Compound & System & Method & Remark & Result \\
\hline
non-crystalline Ga-Zn oxide of metal composition Ga:Zn = 2:1 & O atom (neighbours Ga at 1.87 Å (which has 4 O), Ga at 1.91 Å (4 O), Zn at 2.03 Å (4 O), Zn at 2.24 Å (4 O); 2.66 Å from the defect) at an O vacancy holding one H (charge +1; as H on metal; the missing O was bonded to 2 Ga and 2 Zn; nearest metals Ga at 1.8 Å, Zn at 2.1 Å, Ga at 2.4 Å, Zn at 2.6 Å and Ga at 3.4 Å) & LAK on r2SCAN geometries & such values missed their lab check; a learned potential made the glass & oxygen-17 quadrupolar coupling C_Q -2.81 MHz; EFG asymmetry parameter η 0.78 \\
reduced-density amorphous InGaZnO4 (ρ = 5.53 g cm⁻³) & O atom (bonded to 3 In; to 3 In and 1 Zn without the defect; 3.80 Å from the defect) at an O vacancy holding one H (charge -1; as H on metal; the missing O was bonded to 1 In and 2 Zn; nearest metals Zn at 1.2 Å, In at 1.9 Å, Zn at 2.1 Å, Ga at 3.1 Å and Zn at 3.7 Å) & DFT-r2SCAN & such values missed their lab check; a learned potential made the glass; metals trap two of the electrons, and in HSE06 such forms are almost never as stable as charge +1; includes a lasting rearrangement of the glass & oxygen-17 quadrupolar coupling C_Q 5.38 MHz; EFG asymmetry parameter η 0.59 \\
a-InGaZnO (In:Ga:Zn = 2:1:1) & O atom (bonded to 1 In and 2 Ga at 1.85 to 2.24 Å), quenched, defect-free, sample ID 6 & r2SCAN with semicore states & such values missed their lab check; a learned potential made the glass & oxygen-17 quadrupolar coupling C_Q 5.46 MHz \\
a-InGaZnO (In:Ga:Zn = 5:1:6) & O atom (bonded to 2 In and 1 Ga; to 1 In, 1 Ga and 1 Zn without the defect; 3.82 Å from the defect) at an O vacancy holding two H (charge 0; as two H on metals; the missing O was bonded to 2 In and 1 Ga; nearest metals Ga at 1.8 Å, In at 2.1 Å, Zn at 3.0 Å, In at 3.2 Å and Zn at 3.4 Å) & DFT-r2SCAN & such values missed their lab check; a learned potential made the glass; includes a lasting rearrangement of the glass & oxygen-17 quadrupolar coupling C_Q 5.49 MHz; EFG asymmetry parameter η 0.01 \\
amorphous In-Ga-Zn oxide (In:Ga:Zn = 1:3:2) & O atom (bonded to 2 Ga and 1 Zn; 3.02 Å from the defect) at an O vacancy holding two H (charge +2; as one H on metal and a hydroxyl; the missing O was bonded to 1 Ga and 3 Zn; nearest metals Ga at 1.7 Å, Zn at 2.1 Å, Zn at 2.2 Å, Zn at 2.7 Å and Ga at 3.0 Å) & HSE06 on r2SCAN geometries & such values missed their lab check; a learned potential made the glass; includes a lasting rearrangement of the glass & oxygen-17 quadrupolar coupling C_Q 5.84 MHz \\
amorphous Ga-Zn oxide (Ga:Zn = 1:2) & O atom (bonded to 2 Ga and 1 Zn; 3.54 Å from the defect) at interstitial H (charge +1; as a hydroxyl; nearest metals Ga at 2.4 Å, Zn at 2.4 Å, Zn at 2.4 Å, Zn at 2.7 Å and Zn at 2.9 Å) & DFT-r2SCAN & such values missed their lab check; a learned potential made the glass; includes a lasting rearrangement of the glass & oxygen-17 quadrupolar coupling C_Q 4.62 MHz; EFG asymmetry parameter η 0.63 \\
non-crystalline In-Zn oxide of metal composition In:Zn = 5:1 & O atom (bonded to 3 In; 3.64 Å from the defect) at an O vacancy holding one H (charge +1; as H on metal; the missing O was bonded to 4 In; nearest metals In at 2.0 Å, In at 2.2 Å, In at 2.8 Å, In at 3.0 Å and In at 3.6 Å) & HSE06 on r2SCAN geometries & such values missed their lab check; a learned potential made the glass & oxygen-17 quadrupolar coupling C_Q 3.77 MHz \\
a-InGaZnO (In:Ga:Zn = 3:1:2) & O atom (bonded to 3 In and 1 Zn; 3.53 Å from the defect) at an O vacancy (charge 0; the missing O was bonded to 3 In; nearest metals In at 1.8 Å, In at 1.8 Å, In at 2.1 Å, Ga at 3.6 Å and Zn at 3.7 Å) & HSE06 on r2SCAN geometries & such values missed their lab check; a learned potential made the glass & oxygen-17 quadrupolar coupling C_Q -1.68 MHz \\
a-InGaZnO (In:Ga:Zn = 1:1:4) & O atom (neighbours Zn at 1.97 Å (which has 3 O), Zn at 1.99 Å (4 O), In at 2.12 Å (6 O), Zn at 2.15 Å (4 O); H at 2.24 Å; 2.04 Å from the defect) at an O vacancy holding one H (charge -1; as H on metal; the missing O was bonded to 4 Zn; nearest metals Zn at 1.5 Å, Zn at 1.7 Å, In at 2.1 Å, Zn at 2.7 Å and Zn at 3.3 Å) & LAK on r2SCAN geometries & such values missed their lab check; a learned potential made the glass; it may ionize in a larger cell; metals trap two of the electrons, and in HSE06 such forms are almost never as stable as charge +1 & oxygen-17 quadrupolar coupling C_Q 2.03 MHz; EFG asymmetry parameter η 0.46 \\
non-crystalline In-Ga oxide of metal composition In:Ga = 1:1 & O atom (bonded to 2 In and 1 Ga; 2.03 Å from the defect) at interstitial H (charge +1; as a hydroxyl; nearest metals In at 2.7 Å, In at 2.7 Å, In at 2.9 Å, Ga at 2.9 Å and In at 3.0 Å) & DFT-r2SCAN & such values missed their lab check; a learned potential made the glass; the sign means little, as η is near 1 & oxygen-17 quadrupolar coupling C_Q -3.73 MHz; EFG asymmetry parameter η 0.91 \\
a-InGaZnO (In:Ga:Zn = 4:1:1) & O atom (bonded to 4 In; to 3 In without the defect; 2.67 Å from the defect) at an O vacancy holding one H (charge +1; as H on metal; the missing O was bonded to 4 In; nearest metals In at 2.0 Å, In at 2.1 Å, In at 2.2 Å, In at 2.8 Å and In at 3.7 Å) & DFT-r2SCAN & such values missed their lab check; a learned potential made the glass & oxygen-17 quadrupolar coupling C_Q -2.64 MHz; EFG asymmetry parameter η 0.60 \\
a-InGaZnO (In:Ga:Zn = 1:3:6) & O atom (bonded to 1 In and 3 Zn; 3.11 Å from the defect) at an O vacancy holding one H (charge +1; as H on metal; the missing O was bonded to 1 Ga and 3 Zn; nearest metals Zn at 1.8 Å, Zn at 1.9 Å, Zn at 2.3 Å, Ga at 2.8 Å and Zn at 3.3 Å) & LAK on r2SCAN geometries & such values missed their lab check; a learned potential made the glass & oxygen-17 quadrupolar coupling C_Q -2.72 MHz \\
non-crystalline Ga-Zn oxide of metal composition Ga:Zn = 5:1 & O atom (bonded to 3 Ga; 3.69 Å from the defect) at an O vacancy (charge +2; the missing O was bonded to 2 Ga and 2 Zn; nearest metals Ga at 2.2 Å, Ga at 2.4 Å, Zn at 2.5 Å, Zn at 2.7 Å and Ga at 3.0 Å) & DFT-r2SCAN & such values missed their lab check; a learned potential made the glass; includes a lasting rearrangement of the glass & oxygen-17 quadrupolar coupling C_Q -4.43 MHz; EFG asymmetry parameter η 0.89 \\
non-crystalline In-Zn oxide of metal composition In:Zn = 1:5 & O atom (bonded to 1 In and 3 Zn at 1.93 to 2.14 Å), quenched, defect-free, sample ID 2 & r2SCAN with semicore states & such values missed their lab check; a learned potential made the glass & oxygen-17 quadrupolar coupling C_Q 1.62 MHz \\
a-InGaZnO (In:Ga:Zn = 2:3:1) & O atom (bonded to 2 In and 1 Ga; 3.24 Å from the defect) at an O vacancy holding two H (charge 0; as two H on metals; the missing O was bonded to 1 In and 2 Ga; nearest metals Ga at 1.8 Å, In at 2.1 Å, Ga at 2.5 Å, Zn at 3.3 Å and Ga at 3.4 Å) & LAK on r2SCAN geometries & such values missed their lab check; a learned potential made the glass & oxygen-17 quadrupolar coupling C_Q 4.87 MHz \\
a-InGaZnO (In:Ga:Zn = 4:2:3) & O atom (bonded to 1 In and 2 Zn; to 1 In and 3 Zn without the defect; 2.95 Å from the defect) at an O vacancy holding two H (charge +2; as one H on metal and a hydroxyl; the missing O was bonded to 3 In and 1 Zn; nearest metals In at 2.0 Å, Zn at 2.1 Å, In at 2.3 Å, In at 2.7 Å and Ga at 3.1 Å) & HSE06 on r2SCAN geometries & such values missed their lab check; a learned potential made the glass & oxygen-17 quadrupolar coupling C_Q 4.16 MHz \\
glassy In2O3 & O atom (neighbours In at 2.10 Å (which has 5 O), In at 2.10 Å (5 O), In at 2.10 Å (5 O); 3.16 Å from the defect) at an O vacancy (charge +2; the missing O was bonded to 3 In; nearest metals In at 2.1 Å, In at 2.1 Å, In at 2.3 Å, In at 3.5 Å and In at 3.6 Å) & HSE06 on r2SCAN geometries & such values missed their lab check; a learned potential made the glass; includes a lasting rearrangement of the glass & oxygen-17 quadrupolar coupling C_Q 6.50 MHz; EFG asymmetry parameter η 0.29 \\
non-crystalline Ga-Zn oxide of metal composition Ga:Zn = 1:5 & O atom (bonded to 4 Zn at 1.93 to 1.96 Å), quenched, defect-free, sample ID 2 & LAK on r2SCAN geometries & such values missed their lab check; a learned potential made the glass & oxygen-17 quadrupolar coupling C_Q -1.29 MHz \\
non-crystalline In-Zn oxide of metal composition In:Zn = 1:3 & O atom (bonded to 1 In and 3 Zn at 1.95 to 2.05 Å), quenched, defect-free, sample ID 2 & LAK on r2SCAN geometries & such values missed their lab check; a learned potential made the glass & oxygen-17 quadrupolar coupling C_Q -1.49 MHz \\
amorphous In-Zn oxide (In:Zn = 1:1) & O atom (bonded to 2 In and 1 Zn; 2.89 Å from the defect) at an O vacancy holding one H (charge +1; as H on metal; the missing O was bonded to 2 In and 1 Zn; nearest metals In at 2.0 Å, Zn at 2.1 Å, In at 2.2 Å, In at 3.1 Å and Zn at 3.7 Å) & DFT-r2SCAN & such values missed their lab check; a learned potential made the glass & oxygen-17 quadrupolar coupling C_Q 5.99 MHz; EFG asymmetry parameter η 0.54 \\
a-InGaZnO (In:Ga:Zn = 3:1:1) & O atom (bonded to 3 In; 3.91 Å from the defect) at interstitial H (charge -1; as a hydroxyl; nearest metals In at 2.4 Å, In at 2.5 Å, In at 2.9 Å, Ga at 2.9 Å and Ga at 3.3 Å) & HSE06 on r2SCAN geometries & such values missed their lab check; a learned potential made the glass; metals trap two of the electrons, and in HSE06 such forms are almost never as stable as charge +1 & oxygen-17 quadrupolar coupling C_Q 4.38 MHz \\
a-InGaZnO (In:Ga:Zn = 1:1:2) & O atom (bonded to 2 In and 2 Zn at 1.99 to 2.31 Å), quenched, defect-free, sample ID 5 & HSE06 on r2SCAN geometries & such values missed their lab check; a learned potential made the glass & oxygen-17 quadrupolar coupling C_Q 1.33 MHz \\
amorphous In-Ga-Zn oxide (In:Ga:Zn = 10:1:1) & O atom (bonded to 4 In; 3.05 Å from the defect) at an O vacancy (charge +2; the missing O was bonded to 3 In; nearest metals In at 2.3 Å, In at 2.3 Å, In at 2.5 Å, In at 3.1 Å and In at 3.2 Å) & LAK on r2SCAN geometries & such values missed their lab check; a learned potential made the glass & oxygen-17 quadrupolar coupling C_Q 2.98 MHz \\
a-InGaZnO (In:Ga:Zn = 1:2:1) & O atom (bonded to 3 Ga; 3.50 Å from the defect) at an O vacancy (charge +2; the missing O was bonded to 2 Ga and 1 Zn; nearest metals Zn at 2.2 Å, Ga at 2.3 Å, Ga at 2.6 Å, Zn at 3.3 Å and Zn at 3.5 Å) & HSE06 on r2SCAN geometries & such values missed their lab check; a learned potential made the glass & oxygen-17 quadrupolar coupling C_Q 6.21 MHz \\